Calculated properties

1. chervetite (lead pyrovanadate): DFT-r2SCAN hole effective mass at 3° from the c axis 1.9 m0, hole effective mass along the b axis 5.1 m0
2. triclinic LaSe2Br2 in P-1, no. 2: r²SCAN+rVV10 effective mass of holes in the [011] direction 0.23 m0
3. orthorhombic WDyB4 in Pbam, no. 55: DFT-r2SCAN mh* along c 0.15 m0, a-axis hole mass mh,a 0.86 m0, hole effective mass along the b axis 2.5 m0
4. KAcS2 in R-3m: r²SCAN+rVV10 in-plane (ab) hole effective mass 2.6 m0, mh* along c 5.5 m0
5. monoclinic potassium dichloroiodate (KICl2) in P2_1/c, no. 14: r²SCAN+rVV10 a-axis hole mass mh,a 6.0 m0, hole effective mass along the b axis 49 m0
6. trigonal RuMnTlO6 in P312, no. 149: DFT-r2SCAN in-plane (ab) hole effective mass 3.7 m0, mh* along c 6.1 m0
7. monoclinic Mn2MgPbCl8 in P2/m, no. 10: r²SCAN+U+rVV10 effective mass of holes in the [10−1] direction 0.59 m0, hole effective mass along the b axis 1.1 m0, effective mass of holes at an angle of 3° to [101] 20 m0
8. AuSiAs in R3m: DFT-r2SCAN in-plane (ab) hole effective mass 1.2 m0, mh* along c 0.095 m0
9. Cs3SnTe3 in C2/c: r²SCAN+rVV10 m* of holes at 2° from the normal to (100) 1.0 m0, hole effective mass along the b axis 2.3 m0, hole effective mass at 2° from the c axis 3.2 m0
10. trigonal MoVCsO6 in P3, no. 143: DFT-r2SCAN in-plane (ab) hole effective mass 4.5 m0, mh* along c 4.3 m0
11. InGaTe3 in Cc: r²SCAN+rVV10 hole effective mass at 4° from the normal to the ab plane 0.16 m0, hole effective mass along the b axis 1.2 m0, hole effective mass at 4 degrees from the crystallographic a direction 1.7 m0
12. triclinic C8H34Al2N6O16P4 in P-1, no. 2: r²SCAN+rVV10 mh* (17° from b) 10 m0, hole effective mass at 24° from the c axis 17 m0
13. tetragonal Bi4CsF13 in I-4, no. 82: DFT-r2SCAN in-plane (ab) hole effective mass 11 m0, mh* along c 4.7 m0
14. tetragonal Eu2H2IBr in P4mm, no. 99: r²SCAN+rVV10 in-plane (ab) hole effective mass 33 m0
15. NaLiNH in Pnma: DFT-r2SCAN hole effective mass along the b axis 0.76 m0, mh* along c 2.5 m0
16. Na4CrO4 in P-1: r²SCAN+U mh* (12° from b) 4.5 m0, m* of holes at 16° from the normal to (100) 8.9 m0, hole effective mass at 6° from the normal to the ab plane 16 m0